At the RPBE on r²SCAN geometries level, Co migration by the interstitial mechanism in HfN (Fm-3m) (remark: not checked against measurements) shows an Em (3D) of 0.53 eV, a solution energy at the highest saddle point, relative to bulk Co of 6.59 eV, a ΔE (true interstitial − most stable form, on a host atom's site) of 0.44 eV and a diffusion barrier between interstitial sites, excluding paths that rest on a host atom's site of 0.10 eV.
According to binary-encounter-Bethe (BEB) theory on Hartree-Fock orbitals with an ωB97M-V threshold, gaseous BF3(NH3) (name: amminetrifluoroboron) (remark: not checked against measurements; its ionization threshold is unsure) has a 15 eV total electron ionisation (EI) cross-section of 0.0759 Å², a 20 eV total electron ionisation (EI) cross-section of 0.687 Å², a 30 eV total electron ionisation (EI) cross-section of 2.86 Å², a 50 eV total electron ionisation (EI) cross-section of 5.34 Å², a 70 eV total electron ionisation (EI) cross-section of 6.42 Å² and a 100 eV total electron ionisation (EI) cross-section of 6.92 Å².
According to optB88-vdW on rev-vdW-DF2 geometries, an ordered monolayer of the phosphonic acid C12H27O3P (R-PO(OH)2 → RPO3H* + H*, R = dodecyl, H* on a surface anion) on (-111) face of bare monoclinic ZrO2 (2.25 molecules per nm², 1 per cell) (remark: this kind of calculation missed its lab check; such changes were mostly too negative; protons moved, so the layer isn't quite the equation's product) has a work function shift ΔΦ on coating (vacuum-level step, excluding band bending) of -1.04 eV.
According to PBEsol, adsorbed atomic Cl on the (0001) surface of Ru (No. 194) (unreconstructed, with the A step (close-packed, with a square microfacet), on the vicinal (01-19) surface with terraces 10.5 Å wide on average, between A and B steps in turn, one Cl per 8.1 Å of step, with Cl at the step, in an hcp hollow, bonded to 2 Ru of the step's edge and 1 Ru of the terrace) (remark: not checked against measurements; on a coarse k-mesh; may be a saddle) has an energy relative to the most stable step site of 0.18 eV.
According to binary-encounter-Bethe (BEB) theory on Hartree-Fock orbitals with an ωB97M-V threshold, gaseous Mo(EtCp)(CO) (name: carbonyl(ethylcyclopentadienyl)molybdenum) (remark: not checked against measurements; Hartree-Fock's electronic state may differ from DFT's) has a 50 eV total electron ionisation (EI) cross-section of 23.1 Å², a 70 eV total electron ionisation (EI) cross-section of 24.5 Å², a 100 eV total electron ionisation (EI) cross-section of 23.9 Å², a 200 eV total electron ionisation (EI) cross-section of 19.0 Å², a 500 eV total electron ionisation (EI) cross-section of 11.2 Å² and a 1000 eV total electron ionisation (EI) cross-section of 6.84 Å².
According to rev-vdW-DF2, a bilayer of H-MoSTe (S-Mo-Te from the bottom) on MoSe2 midway between AbA BaB and AbA CbC stacking (sites lettered from the bottom, anions in capitals, strained to a common lattice) (remark: not checked against measurements) has an out-of-plane potential difference (top minus bottom, in vacuum) of 1355.1 mV.
At the DD-r²SCAN level, Li on Mg's site next to a vacancy of O in MgO (Fm-3m) (in its lowest form at each charge) (remark: not checked against measurements) shows a P_min (q = -1, EF at VBM), lowest principal value of the elastic dipole tensor Pij (P > 0 for expansion) of 2.5 eV, an intermediate principal value of the elastic dipole tensor (positive = expansive) for charge state -1, Fermi level at the VBM of 2.7 eV and a largest elastic dipole eigenvalue at charge -1, Fermi energy at the valence-band maximum (positive if the lattice expands) of 2.7 eV.
At the PBEsol level, a cluster of 3 Ag atoms on the clean β-Mo2N(001) surface (lowest form found, unreacted with the surface) (remark: the same calculation in r2SCAN+rVV10 missed its lab check) shows an energy gain per atom on clustering of isolated adatoms (positive if clustering is favorable) of -0.08 eV, an E_f/atom, referenced to the bulk metal of 0.27 eV and an Eb/n relative to isolated gas-phase atoms (positive = bound) of 2.82 eV.
According to HSE06 ΔSCF, a Si atom (bonded to 1 O at 1.62 Å and 3 N at 1.69 to 1.71 Å; 1.0 Å into the amorphous Si4O5N2 from the interface) in a stack of Si4O5N2 on (001) silicon (remark: atoms' shifts narrowly missed their lab check; one small model of the interface; the frozen core made Si's shifts 12% too large in test molecules; includes this model's interface dipole) has a core-level shift (CLS) of Si 2p from its mean binding energy at interior sites of the silicon layer of 2.31 eV.
At the ωB97M-V//ωB97X-D3(BJ) level, the dissociative (e,2e) reaction of gas-phase PH yielding P⁺ and atomic H (remark: not checked against measurements) shows a reaction threshold energy from thermochemistry at 0 K of 13.35 eV.
According to HSE06+rVV10 on r²SCAN+rVV10 geometries, single Sb atom on S-deficient freestanding monolayer 1H-WS2, one S atom removed from the top surface (remark: not checked against measurements) has a through-layer migration barrier for an atom landing on the upper face, relative to its landing site of 7.93 eV and an Ea for penetration of the sheet from below, from the landing site of 4.78 eV.
At the r2SCAN level, InGaZnO4 (R3m) with Sn on 25% of the Ga sites (3.1×10²¹ cm⁻³) (crystal with Ga and Zn in separate layers, periodic array of neutral dopants, at the undoped r2SCAN lattice, no spin-orbit coupling) (remark: not checked against measurements; the Fermi level is uncertain) shows a Fermi level position above the CBM of 1.861 eV.